Computed values

At the r2SCAN ΔSCF on HSE06 geometries level, an N atom (bonded to 1 Al at 1.89 Å and 3 Ga at 1.95 to 1.96 Å; 3.3 Å from the defect's centre; 4.1 Å into the Al0.25Ga0.75N from the interface at the N face (000-1) of GaN) at an N vacancy (charge 0; spin moment 1 μB; 4.1 Å into the Al0.25Ga0.75N from the interface at the N face (000-1) of GaN) in a stack of fully strained Al0.25Ga0.75N epilayer on GaN(0001) (remark: atoms' shifts narrowly missed their lab check; one small model of the interface; the alloy is an ordered stand-in; the mean of any spin-split line) shows a N 1s CLS vs. the same atom with the defect absent of -0.18 eV.
At the PBEsol ΔSCF on r2SCAN geometries level, Ga-site Ge next to Ga-site Sc in wurtzite GaN in P63mc (charge +1, atom: N with 1 Ge at 1.86 Å, 2 Ga at 1.97 to 1.98 Å and 1 Sc at 2.10 Å, 1.9 Å from the defect) (remark: such values missed their lab check) shows a N 1s core-level shift relative to the perfect crystal of 0.52 eV.
At the r2SCAN ΔSCF on r2SCAN+rVV10 geometries level, an N atom (bonded to 2 C and Si, and to Al of the surface) of intact adsorbed SiH3(NiPr2) on pristine AlN(10-10) (coverage 1.08 per nm²) (remark: not checked against measurements; at best metastable, as a reacted form is lower) shows a N 1s CLS (reference: N bonded to 2 C and Si in SiH3(NiPr2) gas) of 1.19 eV, an initial-state component of the N 1s core-level binding energy shift, referenced to N bonded to 2 C and Si in isolated gas-phase SiH3(NiPr2) of 2.69 eV and a final-state (screening) contribution to the N 1s core-level shift relative to N bonded to 2 C and Si in gaseous SiH3(NiPr2) of -1.50 eV.
According to PBEsol ΔSCF on r2SCAN+rVV10 geometries, an N atom (in C8H24N4Ta; bonded to 2 C and Ta, and to Zn of the surface) of the adsorbed product of the step O-H* + Ta(NMe2)5 → O-Ta(NMe2)4* + HNMe2 on hydroxyl-terminated wurtzite ZnO(0001) with bridging OH at a surface density of 5.6 nm⁻² (coverage 0.92 per nm²) (remark: not checked against measurements; the slab has an unscreened polarization field; the product may have lower forms) has a nitrogen 1s core-level binding-energy shift relative to N bonded to 2 C and Ta in gaseous Ta[N(CH3)2]5, mean of 5 atoms of this kind of -1.88 eV.
According to PBEsol ΔSCF on r2SCAN+rVV10 geometries, an N atom (in C11H25HfN3; bonded to H, 2 C and Hf; donating an H bond to O; N-C 1.47 to 1.48 Å, N-Hf 2.31 Å) of reacted HfCp(NMe2)3 (turned into C11H25HfN3 (with H2 from the slab, on O)) on OH-terminated α-quartz SiO2(0001) with 9.7 OH nm⁻² as geminal silanols (coverage 0.70 per nm²) (remark: not checked against measurements; other products may be lower) has a N 1s binding-energy shift relative to gas-phase HfCp(NMe2)3 (N bonded to 2 C and Hf), averaged over 3 atoms of this kind of 2.32 eV.
According to PBEsol ΔSCF on HSE06 geometries, an N atom (bonded to 2 Si at 1.72 to 1.77 Å and 1 Sb at 2.18 Å; bonded to the added Sb; 5.1 Å into the amorphous Si3N4 from the other interface) at a Si dangling bond (backed by three N) with Sb in place of the Si (charge 0; 6.6 Å into the amorphous Si3N4 from the interface) in a stack of SiO2/Si3N4 stack (remark: atoms' shifts narrowly missed their lab check; one small model of the interface) has a N 1s CLS vs. mean BE inside defect-free a-Si3N4 of -0.31 eV, an initial-state N 1s CLS vs. the mean line of the defect-free a-Si3N4 interior of 0.15 eV and a core-hole relaxation contribution to the N 1s chemical shift vs. the defect-free a-Si3N4 interior average of -0.46 eV.
At the PBEsol ΔSCF on r2SCAN+rVV10 geometries level, an N atom (in C2H6HfN; bonded to 2 C and Hf) of the adsorbed product of the step O-H* + (O)2Hf(NMe2)2* → (O)3Hf(NMe2)* + HNMe2 (earlier: Hf(NMe2)4 binds at O-H and loses NMe2 as HNMe2, then the grafted group loses NMe2 as HNMe2 to another O-H) on hydroxylated monoclinic HfO2(001), with 7.6 bridging OH per nm² (coverage 0.95 per nm²) (remark: not checked against measurements; the product may have lower forms) shows a N 1s core-level shift with respect to N bound to 2 C and Hf in gas-phase Hf(NMe2)4 of -0.65 eV.
According to r2SCAN ΔSCF on r2SCAN+rVV10 geometries, an N atom (in C2H6N; bonded to 2 C, and to 2 Mo of the surface) of reacted Ta(NMe2)5 (split into C8H24N4Ta (on Mo and O) and C2H6N (on Mo)) on O-covered Mo(110) (0.50 ML, threefold sites, 2×1) (coverage 0.89 per nm²) (remark: not checked against measurements; other products may be lower) has a core-level N 1s binding-energy shift (relative to N bonded to 2 C and Ta in gaseous Ta(NMe2)5, a mean over 5 such atoms, after adding the adsorbate-free surface's work function) of 0.55 eV, an initial-state part of the N 1s shift (relative to N bonded to 2 C and Ta in gaseous Ta(NMe2)5, a mean over 5 such atoms, after adding the adsorbate-free surface's work function) of 2.72 eV and a final-state (screening) part of the N 1s shift (relative to N bonded to 2 C and Ta in gaseous Ta(NMe2)5, a mean over 5 such atoms, after adding the adsorbate-free surface's work function) of -2.17 eV.
According to r2SCAN ΔSCF on r2SCAN+rVV10 geometries, an N atom (in a molecule with no bond to the surface; bonded to C and Mo; one of 2 alike) of intact adsorbed Mo(NtBu)2(NMe2)2 on β-Si3N4 (0001) facet functionalized with NH2 at 6.0/nm² and NH at 6.0/nm² (coverage 0.67 per nm²) (remark: not checked against measurements) has a core-level N 1s binding-energy shift (relative to N bonded to C and Mo in gaseous Mo(NtBu)2(NMe2)2) of -0.56 eV, an initial-state part of the N 1s shift (relative to N bonded to C and Mo in gaseous Mo(NtBu)2(NMe2)2) of 0.14 eV and a final-state (screening) part of the N 1s shift (relative to N bonded to C and Mo in gaseous Mo(NtBu)2(NMe2)2) of -0.70 eV.